DFT results

Cu [Fm-3m] (compressed along the [111] axis, cell otherwise free to relax) was studied in DFT-r2SCAN, where its interatomic distance of the Cu-Cu neighbours stretched most by the load at 10% strain in compression equals 2.632 Å and its interatomic distance of the Cu-Cu neighbours stretched most by the load at 12% strain in compression equals 2.666 Å.